First-principles data

Calculations on La2Rh4Si4ON (P4/mmm) with HSE06 yield a computed bandgap energy of 0.00 eV.
With PBEsol, we obtain for LaYAg3Zn (Cm, no. 8) (+2% biaxial strain in the (100) plane) an average DOS within approximately ±0.2 eV of the Fermi level of 0.725 states/eV per atom, an E_strained − E_unstrained of 3.978 meV/atom and an average in-plane stress (tensile positive) of 1.534 GPa.
Calculations on Hg5SSeTe3 (R3m) (+1.6% biaxial strain in the (0001) plane) with SOGGA yield a volume of 31.7 Å³ per atom.
With PBEsol, we obtain for radium oxide (P63/mmc, no. 194) a conduction-band effective mass of 0.23 m_e.